Computed values

Th2S3-type Ti2O3
functional: rev-vdW-DF2
energy of a R-3c polymorph relative to this structure: 0.007 eV/atom

cubic SrTiO3 [Pm-3m, no. 221], substitutional B on the Sr site, under the most favourable growth conditions for the dopant, Δμ_B = -0.66 eV and Δμ_Sr = -3.26 eV relative to the elemental phases
functional: r2SCAN with HSE06 band edges
remark: not checked against measurements
E_form at the VBM (q = +1): -1.72 eV
defect formation energy E^f for a mid-gap Fermi level: -0.05 eV

OSG (SiCOH) with a Si-CH2-Si to Si-O-Si ratio of 1:3 (Si32C16O48H32 cell), one Xe atom
functional: transition-state theory on r2SCAN on r2SCAN+rVV10 geometries
remark: not checked against measurements; the glass is a bond-switching model; uncertain by an order of magnitude or more; a real film may be far more permeable
log10 of the permeability coefficient in mol/(m·s·Pa) at infinite dilution and 200 °C, median over 5 simulation cells: -33.6
log10 of the permeability coefficient in mol/(m·s·Pa) at infinite dilution and 400 °C, median over 5 simulation cells: -27.8

amorphous InGaZnO_x (In/Ga/Zn molar ratio 2/2/1), O atom (bonded to 3 In and 1 Zn at 1.93 to 2.61 Å), pristine, quenched model 8
functional: r2SCAN with semicore states
remark: such values missed their lab check; a learned potential made the glass
¹⁷O C_Q: 2.24 MHz